With PBEsol, we obtain for the band of the C-C stretch of CH bonded to two C and Hf (the lower in wavenumber of 2 such; one mode per cell) at the reacting site before the step O-Hf(C5H5)(OH)2* + H2O → O-Hf(OH)3* + CpH (earlier: HfCp(NMe2)3 binds at O-H and loses NMe2 as HNMe2, then H2O replaces the grafted group's NMe2 with OH, releasing HNMe2 (twice)) on α-cristobalite SiO2(101) with 4.9 single silanols per nm² (1.6 nm² cell) (remark: such values missed their lab check in r2SCAN+rVV10) a vibrational frequency in the harmonic approximation of 1133 cm-1. With PBEsol, we obtain for a complex of a substitutional O impurity at the S site and a substitutional Se impurity at the S site in molybdenite (molybdenum disulfide) [P63/mmc] (2H polytype, at the measured lattice, charge 0, C1 symmetry, local vibrational mode: the highest of 4) a vibrational frequency in the harmonic approximation of 542 cm-1. With PBEsol at r²SCAN's lattice, we obtain for a complex of a substitutional N impurity at the O site and a Si antisite on the Hf site in zircon-type hafnium silicate (charge 0, Cs symmetry, local vibrational mode: the 3rd highest of 3, mostly of atoms other than the defect's Si and N, in a phonon gap) (remark: its lab check passed, but had no case like this; may depend on the cell's size and k-points; may lie within the host's longitudinal optical band) a vibrational frequency in the harmonic approximation of 674 cm-1. With r2SCAN, we obtain for a complex of a substitutional C impurity at the O site and an O monovacancy in alpha-alumina [R-3c] (charge -1, C1 symmetry, local vibrational mode: the highest of 2) (remark: its lab check passed, but had no case like this) a vibrational frequency in the harmonic approximation of 1061 cm-1 and a harmonic vibrational wavenumber after ¹²C → ¹³C isotopic substitution of the defect's C of 1027 cm-1. With r²SCAN+rVV10, we obtain for the band of the C-C stretch of CH3 bonded to C (mixed with the rock of CH3 bonded to C; symmetric N-C stretch of CH bonded to two C and N; the highest in wavenumber of 3 such; one mode per cell) at the reacting site after the step SiH3(NiPr2) → SiH3* + NiPr2* on bare Mo(110) (1.1 nm² cell) (remark: such values missed their lab check in r2SCAN+rVV10; the product may have lower forms) a vibrational frequency in the harmonic approximation of 925 cm-1 and a harmonic frequency ω of the deuterated analog (D for H) of 778 cm-1. With HSE06, we obtain for a complex of a substitutional Cl impurity at the Se site and a substitutional P impurity at the Se site in 2H-tungsten diselenide [P63/mmc] (2H polytype, at the measured lattice, charge 0, C3v symmetry, local vibrational mode: the highest of 2) a vibrational frequency in the harmonic approximation of 392 cm-1. Calculations on the band of the bend of OH bonded to two Hf (the 3rd highest in wavenumber of 3 such; 2 modes per cell) at the reacting site after the step N-H* + HfCl4 → N-HfCl3* + HCl on aminated m-HfO2(001) carrying 3.8 μ2-NH2 and 3.8 μ2-OH per nm² (cell covering 1.1 square nanometres) with rev-vdW-DF2 (remark: such values missed their lab check in r2SCAN+rVV10; the product may have lower forms) yield an intensity-weighted mean harmonic frequency of 871 cm-1. With r2SCAN, we obtain for a complex of a substitutional Mg impurity at the In site and a P antisite on the In site in zinc-blende indium phosphide (charge 0, C1 symmetry, local vibrational mode: the 8th highest of 12 found about its light atoms, in a phonon gap) (remark: its lab check passed, but had no case like this; further local modes may be missing) a vibrational frequency in the harmonic approximation of 208 cm-1 and a harmonic frequency with ²⁶Mg replacing ²⁴Mg at the defect's Mg site of 207 cm-1. With PBEsol, we obtain for the band of the bend of CH bonded to two C and three W (mixed with the bend of CH bonded to two C and W; the highest in wavenumber of 3 such; one mode per cell) at the reacting site after the step RuCp2 → Ru(C5H5)* + C5H5* on bare W(110) (1.1 nm² cell) (remark: such values missed their lab check in r2SCAN+rVV10; the product may have lower forms) a vibrational frequency in the harmonic approximation of 1141 cm-1. Calculations on a complex of an O self-interstitial and an O self-interstitial in monoclinic zirconia (charge +1, at a 3-fold site of O, C1 symmetry, local vibrational mode: the highest of 2, mainly a stretch of O-O) with RPBE at r²SCAN's lattice (remark: its lab check passed, but had no case like this) yield a vibrational frequency in the harmonic approximation of 901 cm-1. With r2SCAN, we obtain for H at an interstitial site in zirconium silicate [I41/amd] (charge +1, C1 symmetry, local vibrational mode: the 4th highest of 4, mostly of atoms other than the defect's H, in a phonon gap) (remark: its lab check passed, but had no case like this) a vibrational frequency in the harmonic approximation of 768 cm-1 and an ω_harm (defect H → D) of 759 cm-1. With PBEsol, we obtain for the band of the bend of OH bonded to three La (the higher in wavenumber of 2 such; 6 modes per cell) at the reacting site after the step O-H* + MoO2Cl2 → O-MoO2Cl* + HCl on hydroxylated hexagonal La2O3(0001), with 10.0 OH per nm² (1.2 nm² cell) (remark: such values missed their lab check in r2SCAN+rVV10; one of several forms of this termination; the product may have lower forms) an intensity-weighted mean harmonic frequency of 605 cm-1. With PBEsol, we obtain for the band of the symmetric N-H stretch of weakly hydrogen-bonded NH2 bonded to Hf and Si (one mode per cell) at the reacting site after the step N-Hf(NH2)(NEtMe)2* + NH3 → N-Hf(NH2)2(NEtMe)* + HNEtMe (earlier: Hf(NEtMe)4 binds at N-H and loses NEtMe as HNEtMe, then NH3 replaces the grafted group's NEtMe with NH2, releasing HNEtMe) on β-Si3N4(0001) (NH2: 6.0 nm⁻², NH: 6.0 nm⁻²) (cell covering 1.5 square nanometres) (remark: such values missed their lab check in r2SCAN+rVV10; the product may have lower forms) a vibrational frequency in the harmonic approximation of 3362 cm-1. Calculations on a complex of a substitutional Cl impurity at the Se site and a substitutional Li impurity at the Zn site in cubic zinc selenide (charge 0, C3v symmetry, local vibrational mode: the highest of 2, 2-fold degenerate) with RPBE at r²SCAN's lattice yield an ω_harm (64-site cell, 1 k-point) of 379 cm-1. With r²SCAN+rVV10, we obtain for the band of the bend of OH bonded to three Ti (the lower in wavenumber of 2 such; 5 modes per cell) on TiN(111) with 1 ML O in the next-layer N positions and H on one third of the O (cell covering 0.9 square nanometres) (remark: such values missed their lab check in r2SCAN+rVV10; an idealized termination) an intensity-weighted mean harmonic frequency of 624 cm-1 and a harmonic frequency ω of the deuterated analog (D for H) of 499 cm-1. With r²SCAN+rVV10, we obtain for the band of the twist of CH2 bonded to C and O (3 modes per cell) at the reacting site after the step O-H* + Si(OEt)4 → O-Si(OEt)3* + EtOH on a-InGaZnO4 surface at a coverage of 6.9 OH/nm² (cell covering 1.2 square nanometres) (remark: such values missed their lab check in r2SCAN+rVV10; one small patch, and a learned potential made the glass; the product may have lower forms) an intensity-weighted mean harmonic frequency of 1315 cm-1. Calculations on a complex of a substitutional Fe impurity at the Ga site and a N self-interstitial in wurtzite gallium nitride (charge 0, Cs symmetry, local vibrational mode: the highest of 4, mainly a stretch of N-N) with r2SCAN yield a vibrational frequency in the harmonic approximation of 1286 cm-1, a harmonic vibrational frequency with the defect's ¹⁴N replaced by ¹⁵N of 1262 cm-1 and a vibrational frequency in the harmonic approximation with an N at 1.32 Å from the defect's N labeled as ¹⁵N rather than ¹⁴N of 1268 cm-1. With PBEsol, we obtain for the band of the symmetric N-C stretch of CH3 bonded to N (2 modes per cell) at the reacting site after the step Si-H* + HfCp(NMe2)3 → Si-Hf(C5H5)(NMe2)2* + HNMe2 on 2×1-reconstructed (100) face of silicon with one hydrogen atom chemisorbed on every dimer atom (cell covering 1.2 square nanometres) (remark: the product may have lower forms) an intensity-weighted mean harmonic frequency of 949 cm-1. Calculations on the band of the antisymmetric deformation of CH3 bonded to C (8 modes per cell) at the reacting site after the step SiH3(NiPr2) → SiH3* + NiPr2* on bare ruthenium (0001) substrate (cell covering 1.0 square nanometres) with PBEsol (remark: such values missed their lab check in r2SCAN+rVV10; the product may have lower forms) yield an intensity-weighted mean harmonic frequency of 1390 cm-1. With PBEsol, we obtain for the band of the umbrella of CH3 bonded to Pt (the higher in wavenumber of 2 such; one mode per cell) at the reacting site after the step Pt(MeCp)Me3 → C9H15Pt* + H* (Pt(MeCp)Me3 dissociates at a C-H bond of the ring's methyl) on Ir(111), with a quarter layer of O in fcc hollows (2×2) (1.0 nm² cell) (remark: such values missed their lab check in r2SCAN+rVV10; the product may have lower forms) a vibrational frequency in the harmonic approximation of 1225 cm-1. Calculations on Si on Ga's site next to a vacancy of Ga in zinc-blende GaP [F-43m] (charge 0, Cs symmetry, local vibrational mode: the 3rd highest of 4) with r2SCAN (remark: the ground state's spin is unsure; a nearby empty level may soften the modes too much) yield a vibrational frequency in the harmonic approximation of 437 cm-1, an ω_harm (64-site cell, 1 k-point) of 439 cm-1 and a harmonic LVM frequency ω with ³⁰Si instead of ²⁸Si as the defect Si atom of 430 cm-1. With PBEsol at r²SCAN's lattice, we obtain for a substitutional B impurity at the Mg site in rock-salt magnesium oxide (charge 0, C3v symmetry, local vibrational mode: the 2nd highest of 2, 2-fold degenerate) (remark: its lab check passed, but had no case like this) a vibrational frequency in the harmonic approximation of 787 cm-1. With RPBE at r²SCAN's lattice, we obtain for a substitutional Li impurity at the In site in bixbyite indium oxide [Ia-3] (charge 0, C2 symmetry, local vibrational mode: the highest of 3, mainly a stretch of O-O) (remark: its lab check passed, but had no case like this) an ω_harm (80-site cell, 1 k-point) of 776 cm-1. With r2SCAN, we obtain for a complex of a substitutional Cl impurity at the Te site and a substitutional P impurity at the Te site in zinc-blende cadmium telluride (charge 0, Cs symmetry, local vibrational mode: the highest of 4, mainly a stretch of Cd-P) a vibrational frequency in the harmonic approximation of 327 cm-1 and an ω_harm (64-site cell, 1 k-point) of 328 cm-1. With PBEsol, we obtain for the band of the antisymmetric deformation of CH3 bonded to N (the lower in wavenumber of 2 such; 2 modes per cell) at the reacting site after the step Si-H* + Hf(NEtMe)4 → Si-Hf(NEtMe)3* + HNEtMe on Si0.5Ge0.5(100)-(2×1), with one H on each dimer atom (1.2 nm² cell) (remark: one random arrangement of the alloy; the product may have lower forms) an intensity-weighted mean harmonic frequency of 1361 cm-1. Calculations on a complex of a substitutional C impurity at the As site and a substitutional Te impurity at the As site in B3 aluminum arsenide (charge 0, Cs symmetry, local vibrational mode: the 2nd highest of 13 found about its light atoms) with r2SCAN (remark: further local modes may be missing) yield a vibrational frequency in the harmonic approximation of 612 cm-1, an ω_harm (64-site cell, 1 k-point) of 619 cm-1 and a harmonic vibrational wavenumber after ¹²C → ¹³C isotopic substitution of the defect's C of 592 cm-1. With r2SCAN, we obtain for Al on Ge's site next to P on Ge's site in alpha-quartz GeO2 [P3121] (charge 0, C1 symmetry, local vibrational mode: the 8th highest of 12, in a phonon gap) (remark: its lab check passed, but had no case like this) a vibrational frequency in the harmonic approximation of 417 cm-1 and an ω_harm (¹⁶O→¹⁸O, one O at 1.55 Å from defect P) of 410 cm-1. With RPBE at r²SCAN's lattice, we obtain for a complex of a substitutional Al impurity at the Ga site and a substitutional Si impurity at the Ga site in beta-gallium oxide [C2/m] (charge +1, at a 6-fold site of Ga and a 4-fold site of Ga, Cs symmetry, local vibrational mode: the highest of 4, mainly a stretch of O-Si) (remark: its lab check passed, but had no case like this) a vibrational frequency in the harmonic approximation of 883 cm-1.